{"compound": "manganese(III) fluoride", "space_group": "Pnma", "method": "r²SCAN+U", "net magnetization [μB/atom]": 1.0}